Calculated properties

compound	case	functional	remark	energy of the crystal that it was cut from relative to the bulk monoclinic (P21/c) phase [meV per cation]
a free-standing (101) film of 8 cation layers cut from polar orthorhombic (Pca21) HfO2	polar axis c, with 1 × (O replaced by 2 Cl) on each face per 36 Å² cell, faces named by its polarization as cut	LDA on r2SCAN+rVV10 geometries	not checked against measurements	48.6